Calculated properties

We ran optB86b-vdW on the (100) surface of HfZrCoSi2 [I-4m2] (7.6 Å film) and found that its work function φ is 4.34 eV. We ran mBEEF on the (10-10) surface of La2Zn3Al6 [P-62m] (13.4 Å film) and found that its work function φ is 3.76 eV. When BaCaZn(0 1 0) surface [#12] (4.4 Å film) is calculated with HSE06, the work function φ is 2.46 eV. We ran LDA on a two-dimensional structure of TaMn₂S₆ [#12] (2 layers) and found that its work function φ is 5.76 eV. When Mg₂LaInSi(1 0 0) surface [#107] (6.6 Å film) is calculated with mBEEF, the work function φ is 3.75 eV. When Pd₂AgSb(1 1 0) surface [#225] (4.6 Å film) is calculated with r2SCAN, the work function φ is 4.37 eV. When Nb₈Ir(1 0 0) surface [#139] (19.4 Å film) is calculated with r2SCAN, the work function φ is 3.69 eV. We ran r²SCAN+D3(BJ)-ATM on La₂AsSb(1 1 0) surface [#123] (12.6 Å film) and found that its work function φ is 3.93 eV. We ran HISS on GdPtSi(1 1 0) surface [#109] (5.8 Å film) and found that its work function φ is 3.76 eV. When Ti₅Ru₄Rh(1 1 0) surface [#123] (6.5 Å film) is calculated with r2SCAN, the work function φ is 4.57 eV. We ran r2SCAN on a (110) film of V2Ga (about 11 Å thick, with Ge for the outermost Ga) (remark: doubtful) and found that its work function φ is 4.39 eV. We ran r²SCAN+SOC on the (100) surface of ScPtIn2 [I4/mmm] (9.0 Å film) and found that its work function φ is 4.11 eV. We ran HSEsol on Ti₄Nb₃(0 0 1) surface [#139] (11.1 Å film) and found that its work function φ is 3.77 eV. When MgPdAu₆(1 1 0) surface [#69] (4.7 Å film) is calculated with r2SCAN, the work function φ is 5.12 eV. When WSi(1 0 1) surface [#129] (11.0 Å film) is calculated with LDA, the work function φ is 4.96 eV. We ran N12 on Cs₃Rb₃Bi₂(112̄0) surface [#156] (16.1 Å film) (remark: doubtful) and found that its work function φ is 1.86 eV. We ran PBEsol on Mg₄Pt₂Ga₃(1 1 0) surface [#12] (8.1 Å film) and found that its work function φ is 3.78 eV. When MgTaRuIr(1 1 0) surface [#216] (11.0 Å film) is calculated with HSE06, the work function φ is 4.31 eV. When Mg₃Y₃CuZn₂(101̄0) surface [#189] (19.2 Å film) is calculated with PBEsol, the work function φ is 3.17 eV. When AuTe₂Cl(0 1 0) surface [#8] (6.0 Å film) is calculated with vdW-DF2, the work function φ is 5.57 eV. When the (010) surface of TiAlV2C4 [C2/m] (4.4 Å film) is calculated with r2SCAN (remark: doubtful: the cells may differ in a second way, such as a distortion that only some of them made, so their differences needn't come from the stated change), the work function φ is 4.58 eV. We ran r2SCAN on the (010) surface of Ti2VSi2Ge [Cmmm] (12.8 Å film) and found that its work function φ is 3.82 eV. When the (110) surface of BaSr4Zn [P4/mmm] (8.5 Å film) is calculated with HSE06, the work function φ is 2.55 eV. When Au₂Cu₃(0001) surface [#166] (10.7 Å film) is calculated with HSE06 (remark: doubtful), the work function φ is 4.51 eV. We ran r2SCAN on the (100) surface of Sr2PtZn [P21/m] (5.8 Å film) and found that its work function φ is 2.99 eV. We ran PBEsol on the (10-10) surface of ScTiNi [P-62m] (3.6 Å film) and found that its work function φ is 2.99 eV. We ran HSE06 on Zr₂B(112̄0) surface [#160] (9.5 Å film) (remark: doubtful: the cells may differ in a second way, such as a distortion that only some of them made, so their differences needn't come from the stated change) and found that its work function φ is 3.21 eV. When CaPtAs(112̄0) surface [#187] (10.5 Å film) is calculated with HSE06, the work function φ is 4.15 eV. When the (110) surface of VPt8 [I4/mmm] (17.6 Å film) is calculated with r2SCAN, the work function φ is 5.44 eV. When Y₂Cu₂Ga(1 1 0) surface [#65] (7.7 Å film) is calculated with optPBE-vdW, the work function φ is 3.21 eV. When AgCuAu₂Sn₂(0 0 1) surface [#71] (13.5 Å film) is calculated with rev-vdW-DF2, the work function φ is 4.48 eV. When a (010) film of Hf2Co2Zn (about 10 Å thick (on the ordered crystal's own axes), with Ni for the outermost Co) is calculated with PBEsol, the work function φ is 4.23 eV.